{"formula": "ZnSnN2", "sg": "R3m", "case": "started as R3m", "xc": "r2SCAN+D3(BJ)", "volume [A^3/atom]": 13.5}
{"formula": "ordered In2.5Ga0.5Te4", "sg": "I-4", "case": "at 1 GPa", "xc": "DFT-r2SCAN", "volume [A^3/atom]": 32.2}